Simulation summary

transition-state theory on r2SCAN+rVV10 gives the reaction Si-O + HF → Si-F + H-O of one molecule with one Si-O bond in amorphous organosilicate dielectric (SiCOH) containing one -CH3 group per silicon atom (simulated as Si22C22O33H66) (single typical site: bond length 1.63 Å, Si under attack with 3 O and 1 C neighbors, departing O with 2 Si neighbors and a bond angle of 133°) (remark: not checked against measurements; the glass is a bond-switching model; no tunnelling or back reaction) a log10 prefactor (s⁻¹, incl. ZPE term, 900 °C) of 12.1. transition-state theory on r2SCAN+rVV10 predicts that the reaction Si-C + HF → Si-F + H-C of one molecule with one Si-C bond in a-SiOCN containing 11 at.% H (Si40O40N18C10H14 cell) (one bond selected for low E_product, r = 1.98 Å, θ(Si–C–X) = 101°/102°/140°, nearest neighbors of attacked Si: 3 O and 1 C, of leaving C: 2 H and 2 Si) (remark: not checked against measurements; the glass is a bond-switching model; no tunnelling or back reaction) has a log10 prefactor (s⁻¹, incl. ZPE term, 900 °C) of 12.3. transition-state theory on r2SCAN+rVV10 gives the reaction Si-O + H2O → Si-OH + H-O of one molecule with one Si-O bond in normal-density SiO2 continuous random network generated by bond switching (attack at the Si of one SiO4 unit, 1.62 Å bond taken as typical, leaving O shared by 2 Si with a bridging angle of 157°) (remark: not checked against measurements; the glass is a bond-switching model; rough, as the saddle's unstable mode wasn't resolved; no tunnelling or back reaction) a log10 prefactor (s⁻¹, incl. ZPE term, 900 °C) of 11.6. transition-state theory on r2SCAN+rVV10 gives the reaction Si-H + HF → Si-F + H2 of one molecule with one Si-H bond in hydrogenated amorphous silicon carbonitride (SiCN:H) with 39% H (modelled as Si36N22C28H54) (at one 1.47 Å bond picked as typical, with the attacked Si bonded to 1 H and 3 N, and the leaving H to 1 Si) (remark: not checked against measurements; the glass is a bond-switching model; no tunnelling or back reaction) a log10 prefactor (s⁻¹, incl. ZPE term, 25 °C) of 13.8, a log₁₀ of the elementary-step rate constant in s⁻¹ once the molecule has reached the bond, at 400 °C of 1.1, a lg r at 400 °C (reaction frequency r per bond in s⁻¹, gas uptake equilibrated at 1 bar) of -2.5, a log10 prefactor (s⁻¹, incl. ZPE term, 400 °C) of 13.1, a log₁₀ of the elementary-step rate constant in s⁻¹ once the molecule has reached the bond, at 900 °C of 6.0 and a lg r at 900 °C (reaction frequency r per bond in s⁻¹, gas uptake equilibrated at 1 bar) of 1.1. transition-state theory on r2SCAN+rVV10 predicts that the reaction Si-C + NH3 → Si-NH2 + H-C of one molecule with one Si-C bond in hydrogenated amorphous SiC with 42 atomic percent hydrogen (simulated as Si40C44H60) (one representative site: d(Si–C) = 1.91 Å, attacked Si neighbors 4 C, leaving C neighbors 1 H + 3 Si, ∠Si–C–X = 107°, 111°, 115° from this bond) (remark: not checked against measurements; the glass is a bond-switching model; no tunnelling or back reaction) has a log10 prefactor (s⁻¹, incl. ZPE term, 900 °C) of 13.7. transition-state theory on r2SCAN+rVV10 gives the reaction Si-N + NH3 → Si-NH2 + H-N of one molecule with one Si-N bond in Si2N2O (amorphous) (at one Si–N bond (1.76 Å) chosen for its low-lying transition state, where the attacked Si has 2 O and 2 N neighbors and the leaving N has 3 Si, at 116° and 130° to the bond) (remark: not checked against measurements; a learned potential made the glass; rough, as the saddle's unstable mode wasn't resolved; no tunnelling or back reaction) a log10 prefactor (s⁻¹, incl. ZPE term, 900 °C) of 13.1. transition-state theory on r2SCAN+rVV10 gives the reaction Si-N + H2O → Si-OH + H-N of one molecule with one Si-N bond in hydrogenated amorphous silicon nitride (SiN:H) with 20% H (modelled as Si44N62H26) (at one 1.76 Å bond picked as typical, with the attacked Si bonded to 4 N, and the leaving N to 3 Si at angles of 120° and 122° to the bond) (remark: not checked against measurements; the glass is a bond-switching model; the attacked bond doesn't fully break; no tunnelling or back reaction) a log10 prefactor (s⁻¹, incl. ZPE term, 900 °C) of 12.9. transition-state theory on r2SCAN+rVV10 gives the reaction Si-O + HF → Si-F + H-O of one molecule with one Si-O bond in Si4O5N2 (amorphous) (at one 1.65 Å bond selected for a low product energy, attacked Si coordinated by 2 O and 2 N, leaving O by 2 Si, Si–O–Si angle 91°) (remark: not checked against measurements; a learned potential made the glass; the attacked bond doesn't fully break; no tunnelling or back reaction) a log10 prefactor (s⁻¹, incl. ZPE term, 900 °C) of 12.8.